[RPBE//rev-vdW-DF2] CCCHCHCHCC(ads) → CCHCHCHCC(ads) + C(ads) on Rh(100) (remark: the barrier may be far too high, as the path may not begin at the reactant's lowest pose): ETS − EIS, with the adsorbed reactant as initial state = 1.08 eV
[rev-vdW-DF2] reaction CH3OH* → CH3* + OH* on Ir(211) precovered with 1.6 hfac per nm², 1.82 nm² cell, hfac: hexafluoroacetylacetonate (remark: this method missed its lab check on clean surfaces' barriers): ETS − EIS, with the adsorbed reactant as initial state = 1.65 eV, reverse activation energy relative to the separately adsorbed products = 2.23 eV